First-principles data

DFT-r2SCAN run on barium niobium oxide Ba5Nb3O11 [#123] (remark: the magnetic order is undecided) finished: net magnetization = 0.0 μB/atom
r2SCAN+U run on Rh3IrW2O12 [Cmm2] finished: net magnetization = 0.0 μB/atom
DFT-HSE06 run on MnAl3Si2As3Se [#160] finished: net magnetization = 0.0 μB/atom
r2SCANh run on CuGe2N3 [#36] finished: net magnetization = 0.0 μB/atom
r2SCAN+U run on cobalt platinum rhodium oxide CoPt2RhO5 [#44] (remark: the magnetic order is undecided) finished: net magnetization = 0.1 μB/atom
DFT-r2SCAN run on intermetallic TiTc3 [#225] finished: net magnetization = 0.0 μB/atom
r2SCAN+rVV10 run on cesium samarium cadmium telluride CsSmCdTe3 [#63] (remark: 4f moments left out) finished: net magnetization = 0.0 μB/atom
r2SCAN+rVV10 run on Rb2Li2Mg3H2F8 [I4/mmm] finished: net magnetization = 0.0 μB/atom
DFT-r2SCAN run on zinc platinum tin oxide Zn2Pt2SnO8 [#36] finished: net magnetization = 0.0 μB/atom
DFT-r2SCAN run on nickel copper aluminum boride Ni12Cu8Al3B6 [#225] finished: net magnetization = 0.0 μB/atom
r2SCAN+U+rVV10 run on Cu(CO)(HF)(BF4) [#11] finished: net magnetization = 0.0 μB/atom
r2SCANh run on KLi3Lu4Si4O16 [#1] finished: net magnetization = 0.0 μB/atom
DFT-r2SCAN run on weberite Pb2Sb2O7 [#46] finished: net magnetization = 0.0 μB/atom
DFT-r2SCAN run on TiNi8Ga3 [Immm] finished: net magnetization = 0.0 μB/atom
DFT-r2SCAN run on zirconium nitride Zr9N8 [#139] finished: net magnetization = 0.0 μB/atom
DFT-r2SCAN run on yttrium zirconium nitride YZrN2 [#227] finished: net magnetization = 0.0 μB/atom